Simulation summary

Zn2OCl2 in Fddd, no. 70 (+0.5% uniaxial strain along [001]) was studied in MACE-MPA-0+D3(BJ) (machine-learned potential), where its energy relative to the unstrained structure equals 0.115 meV/atom and its applied uniaxial stress (σ > 0 for tension) equals 0.432 GPa.